Computed values

According to AM05, HfNbC2 (P4/mmm) has a mean atomic volume of 11.5 Å³ per atom. At the PET-OMat-S (machine-learned potential) level, ZnK4P2 (R-3m) (+1.5% biaxial strain parallel to (0001)) shows an E(ε) − E(0) of 1.752 meV/atom and a mean in-plane stress σ_∥ (positive = tensile) of 0.515 GPa. According to PBE+D3(BJ), WMo3S8 (P-6m2) (+2% biaxial strain in the (0001) plane, other dimensions held) has an electron band mass of 0.63 m0. According to DFT-PBE, InNi4Mn2Sb (R-3m) has an a-axis lattice constant of 4.289 Å, a unit-cell edge length c of 21.00 Å, a mass per unit volume of 8.656 g/cm³, an average nearest-neighbor distance ⟨d_NN⟩ of 2.593 Å, a minimum distance from Mn to its nearest neighbors of 2.589 Å and a longest Mn–X distance (X = first-shell neighbor) of 3.069 Å.